Compound & System & Theory & Remark & Result \\
\hline
La-doped polar orthorhombic Hf$_{0.5}$Zr$_{0.5}$O$_2$ (Pca2₁) with La on 6.25% of cation sites and charge-compensating vacancies on 1.56% of O sites & (001)-oriented film at -3% biaxial strain, single Hf$_{15}$Zr$_{15}$La$_2$O$_{63}$ special quasirandom structure & r2SCAN+rVV10 & - & effective coordination number of La 6.8; average bond length l$_{av}$ of La 2.395 Å; effective coordination number of Hf 6.7; average bond length l$_{av}$ of Hf 2.110 Å; effective coordination number of Zr 6.5; average bond length l$_{av}$ of Zr 2.118 Å \\
La-doped polar orthorhombic ZrO$_2$ (Pca2₁) with La on 6.25% of cation sites and charge-compensating vacancies on 1.56% of O sites & (001)-oriented film at +2% biaxial strain, single Zr$_{30}$La$_2$O$_{63}$ special quasirandom structure & r2SCAN+rVV10 & - & effective coordination number of La 6.6; average bond length l$_{av}$ of La 2.411 Å; effective coordination number of Zr 6.4; average bond length l$_{av}$ of Zr 2.152 Å; effective coordination number of O 3.2; average bond length l$_{av}$ of O 2.158 Å \\
antipolar orthorhombic (Pbca) ZrO2 with La on 12.5% of the cation sites and compensating vacancies on 3.12% of the O sites, with the dopants filling adjacent cation planes in turn, normal to the polar phase's a axis & fully relaxed Zr$_{28}$La$_4$O$_{62}$ supercell & r2SCAN+rVV10 & - & effective coordination number of La 7.0; average bond length l$_{av}$ of La 2.439 Å; effective coordination number of Zr 6.5; average bond length l$_{av}$ of Zr 2.141 Å; effective coordination number of O 3.2; average bond length l$_{av}$ of O 2.153 Å \\
polar orthorhombic (Pca21) HfO2 with La on 6.25% of the cation sites, compensating vacancies on 1.56% of the O sites and uncompensated vacancies on 1.56% of the O sites & stress-free, one quasi-random Hf30La2O62 cell & r2SCAN+rVV10 & - & effective coordination number of La 6.2; average bond length l$_{av}$ of La 2.413 Å; effective coordination number of Hf 6.6; average bond length l$_{av}$ of Hf 2.130 Å; effective coordination number of O 3.3; average bond length l$_{av}$ of O 2.134 Å \\
SrTiO$_3$ in the perovskite structure with 1 La and 1 Al substituting for Sr and Ti, respectively, per 4 f.u. & lowest-energy config. found, (111) film, ε$_{biaxial}$ = 0%, SG P1 & r2SCAN+rVV10 & not checked against measurements; for one orientation of the dopants & effective coordination number of La 11.0; Δr$_{max}$(La) from the ideal site 0.09 Å; mean distance between titanium and its coordinating neighbours 1.948 Å; shortest Ti–X bond (X = any bonded atom) 1.923 Å; effective coordination number of Ti 6; Δr$_{max}$(Ti) from the ideal site 0.03 Å \\